Task: estimate the DFT-r2SCAN result for a neutral Mg vacancy in ZnPd4Ti2Mg in R-3m (pure-element reservoirs, 32-atom supercell).
Answer: formation energy 2.0 eV

Q: What does MS-B86bl give for a neutral Nb antisite on the Ti site in Nb3Ti3Ge2Si in P31m (pure-element reservoirs, 27-atom supercell) (remark: doubtful: it includes the strain energy of another functional's geometry)?
A: The formation energy is 0.7 eV.

Q: What does DFT (LDA) give for a neutral Zn vacancy (4-fold site) in RbZn4P3 in R-3m (32-atom cell, from the pure elements) (remark: doubtful: it includes the strain energy of another functional's geometry)?
A: The formation energy is 1.0 eV.

Q: What does WC give for a neutral Al self-interstitial in Al6GaP2As5 in Imm2 (pure-element reservoirs, 28-atom supercell) (remark: doubtful: it includes the strain energy of another functional's geometry)?
A: The formation energy is 2.7 eV.

Q: What does r2SCAN+D3(BJ)+SOC give for a neutral Sr vacancy (12-fold site) in Ga2Au4Mg2Sr3 in P-3m1 (pure-element reservoirs, 33-atom supercell) (remark: doubtful: it includes the strain energy of another functional's geometry)?
A: The formation energy is 3.5 eV.

Q: What does mBEEF give for a neutral O interstitial in In4GaAlN6 in P3 (36-atom cell, from the pure elements) (remark: doubtful: it includes the strain energy of another functional's geometry)?
A: The formation energy is 0.3 eV.

Task: estimate the DFT-r2SCAN result for a neutral In vacancy (site 3 of 3) in In6Au7Sb2 in P-3m1 (pure-element reservoirs, 45-atom supercell).
Answer: formation energy 1.0 eV

Q: What does BEEF-vdW give for a neutral Cr vacancy in Hf2WCr3 in R-3m (24-atom cell, from the pure elements) (remark: doubtful: it includes the strain energy of another functional's geometry)?
A: The formation energy is 3.5 eV.

Q: What does MACE-MPA-0 (machine-learned potential) give for a neutral Pb vacancy (site 1 of 2) in Pb6Se5Te in C2/m (pure-element reservoirs, 36-atom supercell)?
A: The formation energy is 1.6 eV.

Task: estimate the MACE-MPA-0 (machine-learned potential) result for a neutral Ti interstitial in ZnTiNb2O8 in P2 (24-atom cell, from the pure elements).
Answer: formation energy -1.5 eV

Task: estimate the DFT-HSE06 result for a neutral La vacancy (site 2 of 2) in ScLa3O6 in Amm2 (pure-element reservoirs, 30-atom supercell) (remark: doubtful: it includes the strain energy of another functional's geometry).
Answer: formation energy 14.1 eV

Task: estimate the DFT-PBEsol result for a neutral Y antisite on the Sn site in SnRh2Y in P4/mmm (pure-element reservoirs, 32-atom supercell).
Answer: formation energy -0.2 eV

Q: What does BEEF-vdW give for a neutral S vacancy (site 8 of 8) in MgHg2Zn5S8 in P3m1 (48-atom cell, from the pure elements) (remark: doubtful: it includes the strain energy of another functional's geometry)?
A: The formation energy is 3.3 eV.

Q: What does BLYP give for a neutral Fe vacancy in AlNiFeTi in F-43m (pure-element reservoirs, 32-atom supercell) (remark: doubtful: it includes the strain energy of another functional's geometry)?
A: The formation energy is 0.1 eV.

Q: What does SevenNet-0 (machine-learned potential) give for a neutral Cs vacancy (site 3 of 3) in RbCs3S2 in P-4m2 (pure-element reservoirs, 24-atom supercell)?
A: The formation energy is 1.8 eV.

Q: What does DFT (LDA) give for a neutral Ti antisite on the Mo site (next to 5 S and 1 Se) in MoTiS2Se2 in Pm (pure-element reservoirs, 24-atom supercell) (remark: doubtful: it includes the strain energy of another functional's geometry)?
A: The formation energy is -0.8 eV.

Task: estimate the DFT-r2SCAN result for a neutral I antisite on the Pd site in PdRb2I6 in I4/m (pure-element reservoirs, 36-atom supercell) (remark: doubtful).
Answer: formation energy 2.0 eV

Q: What does PET-OMat-S (machine-learned potential) give for a neutral B vacancy in InZr3B in Pm-3m (pure-element reservoirs, 35-atom supercell)?
A: The formation energy is 1.6 eV.

Task: estimate the PET-OMat-S (machine-learned potential) result for a neutral Cu vacancy (5-fold site) in Cu2La2P3 in P-1 (pure-element reservoirs, 28-atom supercell).
Answer: formation energy 1.1 eV

Q: What does DFT-PBEsol give for a neutral Ba self-interstitial in MoBaSbO6 in P312 (pure-element reservoirs, 27-atom supercell) (remark: doubtful: the cell, or its vacuum, may be too small for this result)?
A: The formation energy is 0.9 eV.

Q: What does PET-OMAD-S+D3(BJ) (machine-learned potential) give for a neutral S vacancy (next to 3 S and 4 Zr) in Zr2HfS6 in P-3m1 (pure-element reservoirs, 36-atom supercell)?
A: The formation energy is 0.9 eV.

Task: estimate the vdW-DF2 result for a neutral Sb vacancy (site 3 of 4) in NiFeSb6 in C2/m (pure-element reservoirs, 32-atom supercell) (remark: doubtful: it includes the strain energy of another functional's geometry).
Answer: formation energy 1.1 eV

Task: estimate the r2SCAN+rVV10 result for a neutral Mg interstitial in Ca2MgPt7P3 in I-4m2 (26-atom cell, from the pure elements).
Answer: formation energy 0.0 eV

Q: What does rev-vdW-DF2 give for a neutral S antisite on the Sn site (site 3 of 3) in Sn3HfS6Se2 in P3m1 (pure-element reservoirs, 36-atom supercell)?
A: The formation energy is 2.7 eV.

Task: estimate the SevenNet-l3i5 (machine-learned potential) result for a neutral Ni-on-As antisite in YNi4As2 in P42/mnm (28-atom cell, from the pure elements).
Answer: formation energy 1.5 eV

Q: What does r2SCAN+SOC give for a neutral Ag vacancy in Ag2La5Sb in I4/mcm (pure-element reservoirs, 32-atom supercell) (remark: doubtful: it includes the strain energy of another functional's geometry)?
A: The formation energy is 1.0 eV.

Task: estimate the DFT-HSE06 result for a neutral S vacancy (next to 1 Cu) in Ba2Cu2HfS5 in C2/m (30-atom cell, from the pure elements) (remark: doubtful: it includes the strain energy of another functional's geometry).
Answer: formation energy 3.8 eV

Task: estimate the r2SCAN+SOC result for a neutral Ta vacancy in SnNbTa in I4mm (pure-element reservoirs, 27-atom supercell).
Answer: formation energy 1.9 eV

Task: estimate the rVV10 result for a neutral In vacancy (site 1 of 3) in Ga5In3Se6S2 in P3m1 (pure-element reservoirs, 48-atom supercell).
Answer: formation energy 2.0 eV

Task: estimate the PET-OMat-S (machine-learned potential) result for a neutral Br vacancy (next to 2 Mg) in CsRb2MgBr5 in Immm (36-atom cell, from the pure elements).
Answer: formation energy 3.0 eV

Q: What does DFT-HSE06 give for a neutral Ag antisite on the W site (4-fold site) in W2AgYO8 in C2/m (pure-element reservoirs, 24-atom supercell) (remark: doubtful: it includes the strain energy of another functional's geometry)?
A: The formation energy is 13.9 eV.

Task: estimate the DFT-PBEsol result for a neutral S vacancy (next to 4 Rh) in NiRh5S8 in I-4m2 (pure-element reservoirs, 28-atom supercell).
Answer: formation energy 2.8 eV